DFT results

We ran DD-PBE0 on HSE06 geometries on C on O's site next to F on O's site in monoclinic ZrO2 in P21/c (charge 0, spin 1/2, on the O site with 4 Zr at a mean 2.21 Å and the O site with 3 Zr at a mean 2.09 Å, about C1 symmetry, nucleus: O with 4 Zr at 2.15 to 2.30 Å, 2.59 Å from the atom with the most spin) (remark: this charge is never the stable one) and found that its isotropic ¹⁷O hyperfine coupling a is -21.5 MHz, its axial ¹⁷O hyperfine coupling b (A∥ = a + 2b) is -9.63 MHz, its quadrupole coupling eQVzz/h of ¹⁷O is -1.08 MHz and its net spin on the atom (in its Voronoi cell) is 0.062 electrons.